DFT results

formula; system; functional; remark; Cu_Ru–V_Ru pair migration barrier along [21̄1̄0] [eV]; Cu_Ru–V_Ru pair migration barrier along [011̄0] [eV]
Cu diffusion along the coincidence interface of Ru(0001) with Ta-terminated WC-type TaN(0001); matched at 16:13 surface cells, rotated by 13.9°, TaN strained by 2.2% and 2.2%; r2SCAN; "this method missed its lab check; an idealized interface; metastable, as the host can rebuild around the defect"; 2.39; 2.39